First-principles data

Crystal, Space group, Theory, Result
orthorhombic ordered Mg0.5Hg0.5Se, Pmn21, r2SCAN+rVV10, m_e*[100] 0.11 m_e; m_e*[010] 0.14 m_e; m_e* along c 0.15 m_e
Tl3PmSb2S6, C2/m, r2SCAN+rVV10, effective mass of electrons in the [10−1] direction 0.13 m_e; m_e* (7° from [101]) 0.34 m_e; m_e*[010] 0.37 m_e
monoclinic Ca2MoO6Sc, P21/c, r2SCAN+U, m_e*[010] 0.70 m_e; m_e*[100] 0.86 m_e; m_e* (⊥ ab) 7.9 m_e
tetragonal Rb4Te4V, P42/nmc, r2SCAN+rVV10, electron mass m* in the basal (ab) plane 4.6 m_e; m_e* along c 6.9 m_e